{"compound": "AlRh", "space_group": "Pm-3m", "system": "vacancy-mediated platinum diffusion, substitutional on the Al site, paired with V_Al", "method": "r²SCAN", "Bader charge of Pt in the lowest-energy configuration [e]": -0.79, "magnetic moment of Pt in the lowest-energy state [μB]": 0, "defect relaxation volume in the ground state [Å^3]": -1.8, "d_min(Pt-Rh) in the lowest-energy configuration [angstrom]": 2.66, "d_min(Pt-Al) in the lowest-energy configuration [angstrom]": 2.90}
{"compound": "Pt(111) slab with a p(2×2) array of O adatoms in threefold fcc positions (¼ monolayer)", "system": "surface Pt atom (bonded to 9 Pt, and to N of the adsorbate; 1.1 Å below the adsorbate-free surface's top heavy atom) beside reacted pyridine (split into C5H4N (on O and Pt) and H (on Pt)), adsorption density 0.94 nm⁻²", "method": "r²SCAN on r²SCAN+rVV10 geometries", "remark": "other products may be lower", "Bader atomic charge q(Pt) in the electronic ground state [e]": 0.16, "Bader atomic charge q(Pt) in the core-hole final state, hole charge counted [e]": 0.17}
{"compound": "NV", "space_group": "P-6m2", "system": "vacancy-mediated platinum diffusion, on the V sublattice, in a pair with one V vacancy", "method": "r²SCAN", "remark": "a structure wasn't relaxed in its final electronic state", "Bader charge on Pt at the saddle point [e]": 0.54, "Pt magnetic moment at the saddle point [μB]": 0.01, "V_rel (saddle point) [Å^3]": 6.3, "d_min(Pt-N) at the TS [angstrom]": 2.01, "d_min(Pt-V) at the TS [angstrom]": 2.53}